Formula & Symmetry & Functional & Result \\
\hline
C3Te2Y6 & C2/m & r2SCAN meta-GGA & states at the Fermi level 0.30 per eV per atom \\
ErGePt & Pnma & r2SCAN meta-GGA & permittivity at 633 nm (ε1) 3.1; permittivity at 633 nm (ε2) 14 \\
BiS3Sb & Pnma & r2SCAN+rVV10 & gap slope with pressure -101 meV/GPa; theoretical gap slope with log volume 3.20 eV; theoretical least direct gap slope with log volume 3.61 eV; hydrostatic bulk modulus 31.6 GPa \\
AgGa2O6P & C2/c & r2SCAN with spin–orbit coupling & valence spin splitting 0.00 meV; valence spin splitting coefficient α 0.00 eV Å; conduction spin splitting 0.00 meV; conduction spin splitting coefficient α 0.00 eV Å \\
Ge4La3Pt2Zn2 & Immm & r2SCAN meta-GGA & absorption of a small sphere in water (400 to 700 nm) 13 μm²/μm³; absorption of a small sphere in water (700 to 1350 nm) 6.5 μm²/μm³ \\
B2Co3Sc & P6/mmm & r2SCAN meta-GGA & shear modulus 144 GPa; Young's modulus 356 GPa; Poisson ratio 0.24; density 6.67 g/cm³; hydrostatic bulk modulus 226 GPa; universal anisotropy index 0.14 \\
CuGa2Zr & P4/mmm & r2SCAN meta-GGA & nearest neighbours (Cu–Ga) 2.82 Å; nearest neighbours (Zr–Ga) 2.82 Å \\
Sr2ZnSe3 & Pnma & r2SCAN+rVV10 & energy above hull 39 meV/atom; cohesive energy 4.11 eV/atom; density 5.02 g/cm³ \\